thermal ALD of Mo on Mo(321) from MoCl4, then HCOOH (doses: 10 Pa for 2 s then 100 Pa for 10 s, with 5 s purges) was studied in a mean-field microkinetic model on RPBE//rev-vdW-DF2 (worse than guessing on published processes) (remark: this model missed its lab check; every site acts as a step edge in the model; no growth of Mo; that may be false, as this functional puts deposition too far uphill), where its net Mo growth per cycle (100 °C) equals 0.00 atoms/nm², its net Mo growth per cycle (200 °C) equals 0.00 atoms/nm² and its net Mo growth per cycle (300 °C) equals -0.10 atoms/nm².
Within PBEsol on HSE06 geometries, the point defect Fe(i) in baddeleyite-type HfO2 (charge 0, spin 1, about C1 symmetry, nucleus: Fe with 3 O at 1.96 to 2.04 Å and 4 Hf at 2.55 to 2.75 Å, part of the defect and with the most spin) is found to have a net spin on the atom (in its Voronoi cell) of 2.120 electrons.
Within transition-state theory on r2SCAN+rVV10, the reaction O-[C4H12NSi]* + WCl5 → O-WCl4* + [C4H12NSi]Cl at a full inhibitor layer of bis(dimethylamino)dimethylsilane (bound by SiMe2(NMe2)2 + H* → SiC4H12N* + C2H7N; 2.1 per nm²) on amorphous SiO2 with 4.1×10¹⁴ OH/cm² (1.45 nm² surface unit cell, gas-phase pressure of 10 Pa) (remark: not checked against measurements; one patch of a glass that a learned potential made; the slab has a lower form; with estimated vibrations) is found to have a log10 of the prefactor of the reaction from the adsorbed state in s⁻¹ (400 °C) of 13.2 and a log10 of the rate constant of the reaction from the adsorbed state in s⁻¹ (400 °C) of -9.5.
A surface Zn atom (bonded to 3 O, and to N of the adsorbate; 1.6 Å below the adsorbate-free surface's top heavy atom) beside intact adsorbed In(NMe2)3 on pristine am-InGaZnO4 surface (adsorbed at a surface density of 0.86 × 10¹⁴ per cm²) was studied in r2SCAN ΔSCF on r2SCAN+rVV10 geometries (remark: its lab check passed, but had no case like this; one small patch, and a learned potential made the glass), where its core-level Zn 2p3/2 binding-energy shift (relative to the substrate's own line) equals 0.26 eV, its initial-state part of the Zn 2p3/2 shift (relative to the substrate's own line) equals 0.36 eV and its final-state (screening) part of the Zn 2p3/2 shift (relative to the substrate's own line) equals -0.10 eV.
The recoil ejection of Cl from the surface of H-terminated Si(111) (one H per surface Si) after addition of 0.9 HCl per nm² (T = 0 K, cell area A = 1.15 nm², outward recoil ⊥ surface, Cl bound to 1 surface Si, height −0.15 Å relative to the topmost atom) was studied in r²SCAN (remark: Bader's method divides the host's own bonds unreliably), where its mean Bader charge of the Si bonded to it (before the kick) equals 0.60 e.
Ru(acac)(CO)2 adsorbed on Ru(0001) precovered with 15.7 Si per nm² (1.59 nm² cell, acac: acetylacetonate) was studied in rev-vdW-DF2 (remark: the search may have missed a lower arrangement of the layer), where its net Bader charge on the adsorbate equals -0.95 e, its work function change on adsorption equals -0.74 eV and its highest harmonic wavenumber of the adsorbate equals 3102 cm-1.
the perovskite phase of BaTiO3 (coherently strained (110) film, biaxial ε_∥ = 0%, R3m symmetry, referred to pseudocubic axes with b ≥ a) was studied in GGA-PBEsol (remark: not checked against measurements), where its mean polar displacement of Ti along a equals 0.103 Å, its mean polar displacement of Ti along b equals 0.103 Å and its mean polar displacement of Ti along c equals 0.101 Å.
The reaction O-GaMe2* + H2O → O-GaMe(OH)* + CH4 (co-reactant's ligand exchange; following O-H* + GaMe3 → O-GaMe2* + CH4; the grafted Ga is bonded to one O and one OH of the surface) on hydroxylated β-Ga2O3(010) with 5.8 terminal and 5.8 bridging OH/nm² (A = 1.37 nm² per surface cell) was studied in RPBE//r2SCAN+rVV10 (remark: r2SCAN+rVV10 missed its lab check on barriers), where its activation barrier (from the adsorbed state) equals 0.80 eV, its transition-state energy (relative to the separated reactants) equals 0.73 eV and its reverse barrier (from the adsorbed products) equals 1.62 eV.